Simulation summary

r²SCAN gives AgCuGa2Se4 [I-4] a selenium electric field gradient (V_zz) of -18.3 ×10²¹ V/m² and a η of the EFG at Se of 0.78.

r²SCAN gives EuHBr [P4/nmm] a modulus of elasticity in shear of 23.7 GPa, an elastic modulus (E) of 58.8 GPa, a transverse contraction ratio of 0.24, a ρ_calc of 6.21 g/cm^3, a B of 35.8 GPa and a universal anisotropy index A^U of 1.2.

r²SCAN predicts that CuRu3Sc2 [R-3m, #166] has an electronic DOS at the Fermi energy of 0.92 per eV per atom.

r²SCAN gives LaCuAgSn2 [I-4m2] an interband contribution to ε_2 at 3 eV of 13 and an interband contribution to ε_2 at 5 eV of 8.2.

r²SCAN predicts that Ti3WP6O24 [R3, #146] has a valence-band separation E_v1 − E_v2 of 0.00 eV.

r²SCAN gives Ir6TaZr [P4/mmm, #123] a first-neighbor distance r(Ir–Ir) of 2.72 Å, a shortest Ta–Ir bond length of 2.75 Å and a shortest Zr–Ir bond length of 2.78 Å.

r²SCAN predicts that Pt2NiMg3Y3 [P-62m, #189] has a DOS(E_F) (with SOC) of 0.79 per eV per atom and a cohesive energy with SOC of 4.33 eV per atom.

r²SCAN gives Mg5Zr3 [Cmmm] a first-neighbor distance r(Zr–Zr) of 3.05 Å, a shortest Mg–Zr bond length of 3.12 Å and a first-neighbor distance r(Mg–Mg) of 3.14 Å.

r²SCAN+rVV10 gives La6SbTe3S2 [C2/m, #12] a barycentre of the filled part of the Sb 5p band referenced to the Fermi energy of -2.56 eV, a Te 5s electron count per atom (filled states) of 1.6, a barycentre of the filled part of the Te 5s band referenced to the Fermi energy of -12.00 eV, a Te 5p electron count per atom (filled states) of 4.4, a barycentre of the filled part of the Te 5p band referenced to the Fermi energy of -3.71 eV and a S 3p electron count per atom (filled states) of 4.5.

r²SCAN+rVV10 gives ZrBaAs2 [R3m, #160] a free-carrier plasma frequency of 1.87 eV, a root mean square (RMS) electron velocity on the Fermi surface of 4.60 ×10⁵ m/s, a ρλ of 68.2 ×10⁻¹⁶ Ω m², an ω_p,min of 1.25 eV, a maximum Drude plasma frequency of 2.11 eV and a ρλ along the most favorable axis of 55.2 ×10⁻¹⁶ Ω m².

r²SCAN gives GaPd2Sc3 [P4/mmm, #123] a formation energy of -0.83 eV per atom.

r²SCAN gives Au2YLa3 [Pmc21, #26] a L* value of 82, an a* of -2, a b* of 5 and a CIE 1976 a,b chroma of 5.